Calculated properties

compound & theory & crystallographic density D$_x$ [g/cm3] & energy above the lowest-energy combination of other phases [meV per atom] & cohesive energy (E$_{coh}$) [eV per atom] & density of states at the Fermi level [per eV per atom] & measured \\
\hline
sigma-phase Nb$_2$Al & DFT (r2SCAN) & 6.89 & -58 & 5.83 & 0.61 & density 6.895 g/cm³ (X-ray) \\